Crystal; Symmetry; System; Theory; E_sol(Cu) [eV]; Enthalpy of dissolution per Cu atom at saturation [eV]; Cu solute misfit volume ΔV [Å³]; Solution enthalpy difference (at saturation minus from the element) [eV]
VFe3B4; P21/m; dilute Cu solute; DFT-r2SCAN; 1.03; 1.03; -1.7; 0.00
N2Ti3; C2/m; Cu in dilute solid solution; DFT-r2SCAN; 2.72; 2.74; 0.3; 0.02
TaW; Fd-3m; Cu in dilute solid solution; DFT-r2SCAN; 1.24; 1.24; -4.7; 0.00
MnFe2Co3; P4/mmm; dilute Cu solute; DFT-r2SCAN; 0.72; 0.72; 4.4; 0.00
N14Sc8Ti7; R-3m; Cu in dilute solid solution; DFT-r2SCAN; 1.83; 1.83; -1.3; 0.00
C2MgN2Ti3; R-3m; Cu in dilute solid solution; DFT-r2SCAN; 2.86; 2.97; 9.7; 0.11
C11Ta9Zr4; P1; Cu in dilute solid solution; DFT-r2SCAN; 2.76; 2.76; 8.0; 0.00
C4Hf3Ta; Pm-3m; Cu in dilute solid solution; DFT-r2SCAN; 2.39; 2.39; 9.0; 0.00
Mn5Si3-type Si3Zr5; P6_3/mcm; Cu in dilute solid solution; DFT-r2SCAN; 0.45; 0.58; -0.2; 0.14
C3TaZr2; P-3m1; Cu in dilute solid solution; DFT-r2SCAN; 1.91; 1.91; 9.1; 0.00
W5Re24; I-43m; dilute Cu solute; DFT-r2SCAN; 0.71; 0.71; -1.8; 0.00
ReB2-type tungsten diboride; P6_3/mmc; Cu in dilute solid solution; DFT-r2SCAN; 2.56; 2.56; -2.1; 0.00